{"formula": "amorphous SiO2 with 4.1 Si-CH3 per nm²", "case": "recoil ejection of CH3 from the surface, kick along the outward normal to the group CH3 as a whole, which has 1 C-Si bond to the surface and whose C lies 0.82 Å below the highest atom, 1.45 nm² cell at 0 K", "xc": "r2SCAN", "remark": "a learned potential made the glass", "bond length d_C–Si to the substrate before the impulse [angstrom]": 1.84, "mean C-H bond length within the group (before the kick) [Å]": 1.09, "net Bader (AIM) charge on the group in the pre-recoil state [e]": -0.65, "atoms-in-molecules (AIM) charge on the kicked C before the impulse [e]": -0.78, "mean Bader charge ⟨q_Si⟩ of its bonding partners before the recoil [e]": 3.10}